We ran DFT (r2SCAN) on tungsten segregated at the Ru(0001)∥Ta-terminated WC-type TaN(0001) coincidence interface (most stable site, solute coverage 1 atom per 1.01 nm², 16:13 coincidence cell, 13.9° rotation, TaN strained 2.2% and 2.2%) (remark: an idealized interface, with no sites tried inside the TaN) and found that its solute-to-nearest-Ru distance for the W solute is 2.61 Å, its QTAIM charge of the W solute is 0.91 e and its V_Vor(W solute) is 13.8 Å³.